HfZr7N8 (C2/m) by r2SCAN -> lattice parameter a 11.22 Å, unit cell dimension b 6.467 Å, unit cell dimension c 5.608 Å
BiSb3Se3Te3 (Cm), P substituting for Se (next to 3 Bi and 3 Sb), 1 in 9 by PBE+D3(BJ) -> lattice parameter a 7.184 Å, unit cell dimension b 4.162 Å, unit cell dimension c 19.40 Å, average distance from the impurity site to the 6 nearest atoms 2.897 Å, change in average atomic volume -1.563 %
Si12CN15 (P-6) by PBEsol -> lattice parameter a 7.690 Å, unit cell dimension c 5.811 Å
Zr2MoWO10 (Cm, #8), N_O (site 7 of 8), N doping level: 10% by PBEsol -> lattice parameter a 7.733 Å, unit cell dimension b 7.583 Å, unit cell dimension c 7.191 Å, avg. dopant–NN distance 1.821 Å, change in average atomic volume 1.407 %
Cs2Ge2Cl3Br3 (Cm, #8) by LDA -> lattice parameter a 7.472 Å, unit cell dimension b 7.462 Å, unit cell dimension c 10.52 Å, density 4.287 g/cc, average nearest-neighbor distance 2.763 Å, β (conventional cell) 90.30 degrees
SnPtS2Se2 (Pm, #6) by r2SCAN+rVV10 -> lattice parameter a 5.689 Å, unit cell dimension b 3.698 Å, unit cell dimension c 6.368 Å, density 6.642 g/cc, average nearest-neighbor distance 2.476 Å, β (conventional cell) 91.04 degrees
Hg8S3Se3Te2 (P3m1, #156) by LDA -> lattice parameter a 4.279 Å, unit cell dimension c 28.13 Å
Ti2HfCN2 (Immm, #71) by r2SCAN -> lattice parameter a 3.087 Å, unit cell dimension b 4.423 Å, unit cell dimension c 9.235 Å
Zn2HfO4 (Fd-3m, #227), Y_Hf, site fraction 1/4 by PBE -> lattice parameter a 8.815 Å, average distance from the impurity site to the 4 nearest atoms 2.136 Å, change in average atomic volume 1.530 %
HfGeO4 (Cmmm, #65) by PBE -> lattice parameter a 6.570 Å, unit cell dimension b 6.713 Å, unit cell dimension c 3.081 Å
TiSiGe (F222) by PBE -> lattice parameter a 4.940 Å, unit cell dimension b 8.462 Å, unit cell dimension c 8.705 Å, density 5.424 g/cc, average nearest-neighbor distance 2.599 Å, shortest interatomic contact 2.598 Å
Ag2Cu3Se4 (P-43m, #215) by PBEsol -> lattice parameter a 5.741 Å
Se2S7 (P1, #1), As_Se (site 2 of 2), As doping level: 25% by PBE+D3(BJ) -> lattice parameter a 6.258 Å, unit cell dimension b 6.242 Å, unit cell dimension c 6.223 Å, average distance from the impurity site to the 2 nearest atoms 2.285 Å, change in average atomic volume 0.406 %
RuRhAl2 (P4/mmm, #123) by PBE -> lattice parameter a 3.002 Å, unit cell dimension c 12.01 Å, density 7.914 g/cc, average nearest-neighbor distance 2.581 Å, shortest interatomic contact 2.568 Å
SnPt2S3Se3 (P3m1, #156) by r2SCAN+D3(BJ) -> lattice parameter a 3.664 Å, unit cell dimension c 16.46 Å
GeS2 (C2/m, #12), Bi_Ge, site fraction 1/12 by r2SCAN+D3(BJ) -> lattice parameter a 10.76 Å, unit cell dimension b 5.960 Å, unit cell dimension c 5.854 Å, average distance from the impurity site to the 4 nearest atoms 2.588 Å, change in average atomic volume 1.514 %